Computed values

ωB97M-V/C-PCM//B3LYP-D4 gives the breaking of the Si-N bond of the SiN_x model cluster Si(NHSiH$_{3}$)(NH$_{2}$)$_{2}$-NH$_{2}$ by the HF/H$_{3}$O⁺ pair in water (3 further explicit waters, etchant at 1 mol/L, its parts already together, associative path) (remark: this method missed its lab check) a Gibbs energy of the reactant complex relative to the separated reactants (25 °C) of -41.4 kJ/mol, a Gibbs energy of the first transition state relative to the separated reactants (Si-O forms, 25 °C) of -32.6 kJ/mol, a Gibbs energy of the first intermediate relative to the separated reactants (adduct, 25 °C) of -55.8 kJ/mol, a Gibbs energy of the second intermediate relative to the separated reactants (adduct, 25 °C) of -86.2 kJ/mol, a Gibbs energy of the third transition state relative to the separated reactants (2 H transfers, 25 °C) of -62.8 kJ/mol and a Gibbs energy of the third intermediate relative to the separated reactants (adduct, 25 °C) of -102.6 kJ/mol.